Fe5Al3 (Cmmm) was studied in LDA, where its lowest Γ-point phonon frequency excluding acoustic modes (imaginary reported as negative) equals 148.6 cm^-1.
Within HISS, PbY₂C (P6₃/mmc) is found to have a lowest Γ-point phonon frequency excluding acoustic modes (imaginary reported as negative) of 43.14 cm^-1.
Within MACE-MPA-0 (machine-learned potential), CuInSb (I4mm) is found to have a lowest Γ-point phonon frequency excluding acoustic modes (imaginary reported as negative) of 24.63 cm^-1.
L10 FeNi (P4/mmm) was studied in r²SCAN, where its lowest Γ-point phonon frequency excluding acoustic modes (imaginary reported as negative) equals 210.2 cm^-1.
Within SevenNet-l3i5 (machine-learned potential), ZrV5Cr2 (I4/mmm) is found to have a lowest Γ-point phonon frequency excluding acoustic modes (imaginary reported as negative) of -40.21 cm^-1.
Sr2Ti2Sb2OF2 (I4/mmm) (+2.25% biaxial strain in the (001) plane, other dimensions held) was studied in PBEsol, where its lowest Γ-point phonon frequency excluding acoustic modes (imaginary reported as negative) equals 68.49 cm^-1.
Within SevenNet-0 (machine-learned potential), Al₇Co₂Nb₂Ta (Cm) is found to have a lowest Γ-point phonon frequency excluding acoustic modes (imaginary reported as negative) of 69.91 cm^-1.
C18H10O4 (P-1) was studied in rVV10, where its lowest Γ-point phonon frequency excluding acoustic modes (imaginary reported as negative) equals 56.21 cm^-1.
BiPd₅ (Cmme) was studied in MACE-MPA-0 (machine-learned potential), where its lowest Γ-point phonon frequency excluding acoustic modes (imaginary reported as negative) equals 49.83 cm^-1.
ZrSn₂Ge₃Se₁₂ (P1) was studied in MACE-MPA-0 (machine-learned potential), where its lowest Γ-point phonon frequency excluding acoustic modes (imaginary reported as negative) equals 25.90 cm^-1.
Mg₄Ba₂Si₃GeO₁₄ (Pm) was studied in MACE-MPA-0 (machine-learned potential), where its lowest Γ-point phonon frequency excluding acoustic modes (imaginary reported as negative) equals 61.77 cm^-1.
Within LDA, NiV (P4/mmm) is found to have a lowest Γ-point phonon frequency excluding acoustic modes (imaginary reported as negative) of 207.3 cm^-1.
CrZr₄S₄ (I4/m) was studied in MACE-MPA-0 (machine-learned potential), where its lowest Γ-point phonon frequency excluding acoustic modes (imaginary reported as negative) equals 83.70 cm^-1.
Cu₄Mg₄LaCa (P1̄) was studied in PET-OMat-S (machine-learned potential), where its lowest Γ-point phonon frequency excluding acoustic modes (imaginary reported as negative) equals 58.50 cm^-1.
Within PBEsol, Bi₃PtRh₄La₂ (P4̄m2) is found to have a lowest Γ-point phonon frequency excluding acoustic modes (imaginary reported as negative) of 38.18 cm^-1.
Within rVV10, C54H58Ge2 (P-1) is found to have a lowest Γ-point phonon frequency excluding acoustic modes (imaginary reported as negative) of 12.52 cm^-1.